Simulation summary

ZnAl2O4 spinel (Fd-3m), (100) surface; r2SCAN; ionization potential: 6.10 eV
BiInS$_{2}$ (P2$_{1}$/m, monoclinic), (11$\bar{1}$) surface; r2SCAN+rVV10; ionization potential: 5.12 eV
Ta$_{2}$Mo$_{2}$O$_{11}$ (R$\bar{3}$m, rhombohedral), (0001) surface; r2SCAN+rVV10; ionization potential: 9.01 eV
Bi$_{3}$InO$_{6}$ (Cmc2$_{1}$, orthorhombic), (110) surface; r2SCAN; ionization potential: 5.76 eV
full-Heusler Sr$_{2}$AuBi, (111) surface; r2SCAN+rVV10; ionization potential: 2.92 eV
Li2O (Fm-3m), (111) surface; r2SCAN+rVV10; ionization potential: 4.12 eV
PrTa$_{3}$O$_{9}$ (P2$_{1}$/m, monoclinic), (10$\bar{2}$) surface; r2SCAN (remark: 4f levels left out); ionization potential: 6.93 eV
alpha-cristobalite gallium orthophosphate, (011) surface; r2SCAN; ionization potential: 8.23 eV
SrBiSe$_{2}$F (P4/nmm, tetragonal), (001) surface; r2SCAN+rVV10; ionization potential: 5.38 eV
Cd$_{4}$ZnS$_{5}$ (Cmc2$_{1}$, orthorhombic), (010) surface; r2SCAN; ionization potential: 6.19 eV
K$_{2}$Te (dipotassium telluride) (Fm$\bar{3}$m, cubic), (111) surface; r2SCAN+rVV10; ionization potential: 3.69 eV
La$_{6}$IrO$_{12}$ (R$\bar{3}$, rhombohedral), (0001) surface; r2SCAN; ionization potential: 5.05 eV